## Si2GeC (P-4m2)
AM05 results
remark: doubtful: it includes the strain energy of another functional's geometry
E_mix (ref. SiC and SiGe, both F4̄3m): 414.1 meV/atom